According to r²SCAN, CaNpTcO$_6$ [P$\bar{3}$1c] has a formation energy of -2.7 eV/atom. At the r²SCAN level, Ca$_3$La$_3$Ni$_4$ [Amm2] shows a formation energy of -0.1 eV/atom. At the r²SCAN level, NaLiZnF$_4$ [Cmcm] shows a formation energy of -2.8 eV/atom. At the r²SCAN level, Ba$_3$Lu$_2$UO$_9$ [P$\bar{3}$m1] shows a formation energy of -3.5 eV/atom. At the r2SCAN+U level, Ba$_2$YCu$_2$CoO$_7$ [Pmmm] shows a formation energy of -2.2 eV/atom. At the r2SCAN+rVV10 level, PtSbTe$_4$ [P2/m] shows a formation energy of -0.2 eV/atom. At the r²SCAN level, CoRh$_2$Se$_2$ [Ibam] shows a formation energy of -0.2 eV/atom. According to r2SCAN+rVV10, NbSeI3 [C2/c] has a formation energy of -0.6 eV/atom. According to r²SCAN, Mg$_5$In$_3$ [Fmmm] has a formation energy of -0.1 eV/atom. According to r2SCAN+rVV10, C$_9$H$_9$NO$_5$S [P$\bar{1}$] has a formation energy of -0.4 eV/atom. According to r²SCAN, Cs$_3$VO$_2$(SO$_4$)$_2$ [P2/c] has a formation energy of -2.1 eV/atom. At the r²SCAN level, La$_4$Sn$_2$P [C2/m] shows a formation energy of -1.1 eV/atom.